Computed values

crystal	system	functional	remark	E$_{max}$ of the proposed path vs. gas-phase reactant [eV]
Co(CO)$_{4}$* → Co(CO)$_{3}$* + CO* on CO-precovered (4.4 nm⁻²) Al/Co-terminated CoAl(110)	cell cross-section 0.91 nm^2	RPBE//rev-vdW-DF2	no saddle, as the path falls straight to the products	-1.43
Si$_{2}$Cl$_{6}$* → SiCl$_{2}$SiCl$_{3}$* + Cl* on Mo-precovered, Si-terminated tetragonal MoSi$_{2}$(112) (19.4 Mo/nm²)	cell cross-section 1.24 nm^2	r²SCAN+rVV10//rev-vdW-DF2	the same calculation in rev-vdW-DF2 missed its lab check on clean surfaces' barriers; no saddle, as the path falls straight to the products; a reactant or product has no intact minimum; further bonds break past the saddle	-1.97
Si$_{2}$H$_{6}$* → 2 SiH$_{3}$* on F-precovered Mo(110) (7.1 F/nm²)	cell cross-section 1.12 nm^2	RPBE//rev-vdW-DF2	the layer rearranges into a higher form than its reference, and a lower one may exist; no saddle, and the path may rise further; the top lies below the separated reactants or products	-1.83
reaction Ru(chd)(CO)3* → Ru(chd)(CO)2* + CO* on Ru(10-15) precovered with 11.8 H per nm²	1.69 nm² cell, chd: 1,3-cyclohexadiene	optB88-vdW//rev-vdW-DF2	the same calculation in rev-vdW-DF2 missed its lab check on clean surfaces' barriers; no saddle, as the path falls straight to the products; the top lies below the separated reactants or products	-2.24
the reaction Ru(acac)3* → Ru(acac)2* + acac* on Al-terminated RuAl(100) precovered with 1.9 CH3CH(CH2)CH3 per nm²	1.61 nm² cell, acac: acetylacetonate	optB88-vdW//rev-vdW-DF2	the same calculation in rev-vdW-DF2 missed its lab check on clean surfaces' barriers; a lower path may have been missed; any barrier to entering the layer is left out; no saddle, and the path may rise further	-3.34